DFT results

Q: What does DFT-r2SCAN give for Sc4Co (I4_1/amd, tetragonal)?
A: The ε″ (interband, 0.5 eV) is 58, the ε″ (interband, 0.75 eV) is 36, the ε″ (interband, 1 eV) is 28, the ε″ (interband, 1.25 eV) is 27, the ε″ (interband, 1.5 eV) is 21 and the ε″ (interband, 2 eV) is 18.

Task: estimate the DFT-r2SCAN result for Sr2Mg3Rh2 (C2/m, monoclinic).
Answer: ε″ (interband, 3 eV) 6.9 and ε″ (interband, 5 eV) 3.1

Q: What does DFT-r2SCAN give for Y3Ag2Al4 (C2/m, monoclinic)?
A: The ε″ (interband, 0.5 eV) is 36, the ε″ (interband, 0.75 eV) is 30, the ε″ (interband, 1 eV) is 49, the ε″ (interband, 1.25 eV) is 34, the ε″ (interband, 1.5 eV) is 23 and the ε″ (interband, 2 eV) is 14.

Task: estimate the DFT-r2SCAN result for ordered Pt2Ga0.5Al0.5 (Cmcm, orthorhombic).
Answer: ε″ (interband, 0.5 eV) 68, ε″ (interband, 0.75 eV) 51, ε″ (interband, 1 eV) 35, ε″ (interband, 1.25 eV) 34, ε″ (interband, 1.5 eV) 30 and ε″ (interband, 2 eV) 24